Simulation summary

single Ni atom adsorbed at an A-type, square-microfaceted step of Hf(0001) / transition-state theory on r2SCAN+rVV10 with PBEsol's prefactor (remark: this method missed its lab check on barriers; the slab's magnetism may be an artefact) / hop-over (roll-over) step-descent rate per path at 25 °C 5e-11 s⁻¹ / hop-over (roll-over) step-descent rate per path at 100 °C 1.9e-06 s⁻¹ / hop-over (roll-over) step-descent rate per path at 250 °C 0.33 s⁻¹ / hop-over (roll-over) step-descent rate per path at 400 °C 260 s⁻¹
bare IrO2(110), etch step *OH + *OH → *O + H2O(g) (H2O forming from OH and a neighbouring OH; once the site has reacted with 2 HF), 1.20 nm² cell / RPBE//r2SCAN+rVV10 (remark: not checked against measurements; its electronic state is in doubt; other bonds change too; the initial surface may have a lower form) / ΔE_rxn before desorption of the products 1.18 eV
surface reaction TiF₄* → TiF₃* + F* on aluminum-terminated Al₃Ti(110) precovered with 5.7 C₂H₅/nm², A = 1.4 nm² / RPBE//rev-vdW-DF2 (remark: the barrier may be too high, as the path starts above the reactants' lowest state; the saddle has no imaginary mode on a rigid slab; the layer rearranges into a higher form than its reference, and a lower one may exist) / coverage-induced shift of the transition-state energy from its clean-surface value, both relative to the gas phase 2.46 eV
bare Ni(111), Cl atom (in Cl4Mo; bonded to Mo, and to Ni of the surface; one of 2 alike) of the adsorbed product of the step MoCl5 → MoCl4* + Cl*, coverage 1.20 per nm² / PBEsol ΔSCF on r2SCAN+rVV10 geometries (remark: not checked against measurements; the product may have lower forms) / BE(Cl 2p3/2) + Φ(adsorbate-free surface) − BE(Cl 2p3/2, Cl bonded to H in HCl gas) -3.64 eV
aqueous [Cd(C6H5O2)(H2O)4]⁺, distorted octahedral, singlet, ligand bound by 1 phenolic O and 1 phenolic OH, protonated at coordinated phenolic O; ligand, in any protonation state: catecholate / B3LYP-D4/C-PCM with no outer waters / phenolic O–Cd bond distance 2.182 angstrom / bond length from Cd to the ligand's phenolic OH 2.412 Å / min. Cd–water bond length 2.333 angstrom / Cd–H2O bond length (max) 2.383 angstrom
AlN, substitutional Co on the Al site, charge -1, spin 3/2, about C3v symmetry, nucleus: Co with 4 N at 2.02 to 2.03 Å, part of the defect and with the most spin / r2SCAN on HSE06 geometries (remark: transition-metal guests' couplings missed their lab check; the orbital term is left out, and may be large; in a test radical the isotropic part was over 25% off the all-electron value) / isotropic HFC a_iso for cobalt-59 -93.7 MHz / anisotropic ⁵⁹Co hyperfine parameter b (A∥ = a + 2b) -4.52 MHz
interstitial O near the a-ZrO₂/a-SiO₂ interface, d = 0.6 Å from interface 1 into a-ZrO₂, bonding: 2 O (q = +2), 2 Si + 1 Zr (q = -2) / TASK (remark: one site in one model; includes a wider rearrangement of the stack; the defect moves or rebonds away from this site; not converged with the cell's size; its depth differs with its charge; the same calculation in HSE06 missed its lab check) / effective correlation energy U (negative for negative-U behavior), charge state 0 0.50 eV
gaseous Ru(OMe)3, name: trimethoxoruthenium / binary-encounter-Bethe (BEB) theory on G0W0 levels//ωB97X-D3(BJ) (remark: not checked against measurements) / σ_max (total electron-impact ionization) 21.5 Å² / electron kinetic energy at the ionisation cross-section peak (E_peak) 80 eV